DFT results

| Crystal | Space group | Case | Theory | Remark | Result |
|---|---|---|---|---|---|
| SiO2(101) (α-cristobalite, single SiOH: 4.9 nm⁻²) | - | surface O atom (bonded to Si, and to Mo of the adsorbate; 0.3 Å below the adsorbate-free surface's top heavy atom) beside the adsorbed product of the step O-MoCl4* + MeOH → O-MoCl3(OMe)* + HCl (earlier: MoCl5 binds at O-H and loses Cl as HCl), adsorbate coverage of 0.61 per nm² | PBEsol ΔSCF on r2SCAN+rVV10 geometries | its lab check passed, but had no case like this; the product may have lower forms | O 1s core-level binding energy (CLBE, from the surface's pre-adsorption vacuum level, aligned to one measured peak) 537.38 eV; ΔBE(O 1s) vs. the substrate peak -0.56 eV |
| regular Si-Si bond with added S near the SiO2/Si(001) interface (model 2) | - | 1.9 Å from interface 1 on the Si side | hybrid DFT (HSE06) | one site in one model | total spin magnetization in charge state +2 0.00 μ_B; d(S–Si), shortest bond of the S atom, q = +2 2.137 Å; intrinsic atomic orbital (IAO) partial charge of S in charge state +2 -0.23 e |
| freestanding (111)-oriented ZrO2 thin film 5 cation layers thick, cut from the ferroelectric orthorhombic Pca2_1 phase | - | polar c direction, ε_∥ = +1.5% (biaxial), each 47 Å² cell carrying 1 extra OH⁻ on its positive surface and 1 extra H⁺ on its negative surface | r2SCAN+rVV10 | the same calculation in HSE06 missed its lab check; sensitive to the arrangement of H; the k-mesh can miss a band edge | bulk-based ionization potential (IP) of the positive polar face 6.87 eV; depth of the bulk valence band maximum below the vacuum level of the negative polar face 6.34 eV |
| the gas-phase dissociative electron attachment e⁻ + OtBu → Me2CO + CH3⁻ | - | parent molecule: tert-butoxyl radical | CCSD(T)//ωB97X-D3(BJ) | not checked against measurements | 0 K thermochemical limit for the reaction 0.02 eV |
| gas-phase reaction HfCpCl3 + SiF(OH)(OSiH3)2 → Hf(OSiF(OSiH3)2)Cl3 + CpH | - | second reactant: a molecular model of a silanol beside a fluoride; surface modeled: silica | PBE0-D3(BJ)//ωB97X-D3(BJ) | not checked against measurements | enthalpy of reaction at 298 K 11.7 kJ mol⁻¹ |
| Mo interstitial in amorphous SiBCN with an H content of 8% | - | ensemble mean over amorphous models, lowest-energy site in each | r2SCAN+rVV10 on r2SCAN geometries | not checked against measurements; the glass is a bond-switching model; the guest binds to a flaw of the glass in some cells | (+/0) thermodynamic transition level above the valence band edge 0.66 eV |
| anatase titanium dioxide | - | point defect As_Ti | DFT (r2SCAN) | this charge state isn't settled | Bader charge of the As atom in charge state -1 2.03 e |
| clean (111) surface of iridium | - | Ti atom (bonded to 4 F, and to Ir of the surface) of intact adsorbed TiF4, adsorbate coverage of 0.98 per nm² | PBEsol ΔSCF on r2SCAN+rVV10 geometries | its lab check passed, but had no case like this; its calibration, in a metal, may not carry over; less sure for a transition metal in a compound | binding energy E_b of the titanium 2p3/2 level with respect to the Fermi energy after calibration to one experimental line 455.94 eV |
| an isolated pair of neutral F and Ga atoms | - | lowest electronic state found, spin-unrestricted | scalar-relativistic r2SCAN | - | number of excess majority-spin electrons at a distance of 0.45 Å 0.00; number of excess majority-spin electrons at a distance of 0.5 Å 0.00; number of excess majority-spin electrons at a distance of 0.6 Å 2; number of excess majority-spin electrons at a distance of 0.7 Å 2; number of excess majority-spin electrons at a distance of 0.8 Å 2; number of excess majority-spin electrons at a distance of 0.9 Å 0.00 |
| interstitial Cl in amorphous InGaZnO4 of low density (5.53 g/cm³) | - | at a site where it rests at charge -1 as a chloride ion, with Cl bonded to Zn at 2.30 Å, Zn at 2.51 Å, In at 2.77 Å, Fermi level at the conduction band minimum, against ½Cl2 | HISS | a learned potential made the glass; not checked against measurements; one site in one model | formation energy in charge state -1 -0.96 eV |
| gas-phase reaction Rh(acac)(chd) + NH3 → Rh(NH2)(chd) + Hacac | - | acac: acetylacetonato, chd: 1,3-cyclohexadiene | PBE0-D3(BJ) | not checked against measurements | reaction enthalpy at 298 K 126.1 kJ mol⁻¹; reaction entropy at 298 K and 1 bar 53 J/(mol K) |
| wurtzite-phase Al0.67Sc0.33N(0001) layer between two aluminum (001) contacts held at the same potential | - | 8 cation monolayers, chemically ordered with zigzag rows of the minor cation, single-domain state, abrupt contacts to fcc Al strained onto the film | r2SCAN+rVV10 | not checked against measurements; an electrode reconstructed | fraction of the bulk out-of-plane polarization retained at the center of the film 103 % |
| alpha-Al2O3 | R-3c | Cu on Al's site, charge +1, spin 1/2, about C1 symmetry, nucleus: O with 1 Cu at 1.89 Å and 3 Al at 1.90 to 2.03 Å, 1.89 Å from the atom with the most spin | r2SCAN on HSE06 geometries | in a test radical the isotropic part was over 25% off the all-electron value | ¹⁷O isotropic hyperfine coupling constant -2.72 MHz; axial component of the ¹⁷O hyperfine tensor, (A∥ − A_iso)/2 3.80 MHz |
| H2SO4-mediated water attack that cleaves the Si–O bond of Si(CH3)(OH)2-OSiH3 (a molecular model of a low-κ organosilicate) in aqueous solution | - | 3 more waters included explicitly, 1 mol dm⁻³ etchant with its components already associated, proceeds associatively, not by the lowest path found | LC-ωPBE-D3(BJ)/SMD//B3LYP-D4 | this method missed its lab check | Gibbs free energy barrier at 25 °C (largest rise from the reactants or any preceding minimum) 85.3 kJ mol⁻¹ |
| trigonal Ni2Al3 | P-3m1, trigonal | point defect Mg_Al, Al 2d site | DFT (PBEsol) | not checked against measurements | defect formation energy relative to the lowest-energy Mg site at the Ni-rich limit where a native defect becomes spontaneous 0.00 eV; defect formation energy relative to the lowest-energy Mg site at the Al-rich limit where a native defect becomes spontaneous 0.40 eV; formation energy relative to the most stable Mg site, at the midpoint of the chemical potential range 0.09 eV |
| slab model of the monoclinic Hf0.5Zr0.5O2 (111) surface (P21/c, free-standing, 3 cation layers) | - | alternating Hf/Zr planes, optimized in-plane lattice constants, areas from the as-cut cell, no adsorbates | r2SCAN+rVV10 | not checked against measurements; the k-mesh can miss a band edge | ionization energy averaged over both surfaces 7.22 eV; EA (average of both surfaces) 2.81 eV; computed E_gap (counting any surface states) 4.4 eV |
| hydroxylated m-HfO2(-111) with terminal and bridging OH coverages of 2.3 and 2.3 nm⁻² | - | intact adsorbed HCOOH, adsorbate coverage of 0.76 per nm² | r2SCAN on r2SCAN+rVV10 geometries | at best metastable, as a reacted form is lower | adsorption-induced vacuum level shift ΔE_vac (relative to the surface without adsorbate) -0.25 eV |
| O-decorated C54 TiSi2(001)/C54 TiSi2(001) interface (6.8 O atoms nm⁻²) | - | order: bottom to top, close-packed rows: parallel, axis convention: a < b < c | DFT (r2SCAN) | an idealized interface; a lower structure may exist | Bader net charge per nm² of interface, O -10.7 e/nm² |
| F/NH-terminated amorphous Si3N4 (4.3 F nm⁻², 4.3 NH nm⁻²) | - | reaction BuSH → SBu* + H* (by S-H scission, opening one of the surface's Si-N bonds; BuSH = butanethiol), lateral cell area 1.16 nm², under 10 Pa of gas | transition-state theory on r2SCAN+rVV10 | this method missed its lab check on sticking probabilities; its edge-sharing tetrahedra may be unusually reactive; one patch of a glass that a learned potential made; the slab has a lower form | Arrhenius parameter E_a for the rate constant from the adsorbed state at 250 °C 0.90 eV; log10(ν / s⁻¹) of the reaction out of the adsorbed state at 250 °C 11.8; log k (base 10, k in s⁻¹) for the surface reaction from the adsorbed state at 250 °C 3.1; log10 of the backward rate constant (s⁻¹) at 250 °C 5.0; log10(r_fwd / s⁻¹) per site at 250 °C, reverse reaction neglected -3.6 |
| bare tungsten(110) | - | bis(ethylcyclopentadienyl)ruthenium adsorbed on a full inhibitor layer of trimethoxy(propyl)silane (bound by Si(nPr)(OMe)3 → SiC5H13O2* + CH2O* + ½ H2; 2.0 per nm²), 1.48 nm² supercell | r2SCAN+rVV10 | not checked against measurements | adsorption energy for molecular (undissociated) adsorption, negative if favorable -1.03 eV |
| dangling orbital on indium coordinated by two As and one O in the vicinity of the interface that HfO2 forms with the In-terminated (001) surface of InAs | - | 0.3 Å into the InAs from interface 1, the upper cation-terminated (001) face of InAs against HfO2, total charge +1, reaction: In-H + H in a bond of the channel → bare In + H2 | r2SCAN + harmonic transition-state theory | one path at one site in one model; the bonds that change differ from those named; only H's modes are counted; no tunnelling; not checked against measurements | forward-rate isotope ratio, H over D, at T = 125 °C 1.6; forward-rate isotope ratio, H over D, at T = 400 °C 1.5; reverse-rate isotope ratio, H over D, at T = 125 °C 2.6; reverse-rate isotope ratio, H over D, at T = 400 °C 2.2 |
| gas-phase reaction GaFI2⁻ → GaFI + I⁻ | - | - | ωB97M-V//ωB97X-D3(BJ) | not checked against measurements | reaction energy for dissociation at 0 K 1.86 eV |
| zinc blende Si0.5Ge0.5 | - | F_i-V_Ge pair, alloy with ordered site occupancies, energetically preferred defect structure taken separately for each charge | hybrid DFT (HSE06) | not checked against measurements | minimum eigenvalue of the elastic dipole tensor P(q = -2), electron chemical potential at the VBM (positive for a defect that expands the host) -8.0 eV; elastic dipole P_mid (intermediate eigenvalue, positive for outward expansion of the crystal), charge -2, E_F = VBM -1.0 eV; elastic dipole tensor, max. principal value (q = -2, E_F at VBM, > 0 for expansion) 4.4 eV |
| atomic O on the stepped Ru(10-15) surface | - | most favorable site, 1.0 O atoms nm⁻² | BEEF-vdW on rescaled rev-vdW-DF2 geometries | the same calculation in rev-vdW-DF2 missed its lab check on pure metals | oxygen chemisorption energy (gas reference: H2O minus H2, exothermic negative) -0.68 eV |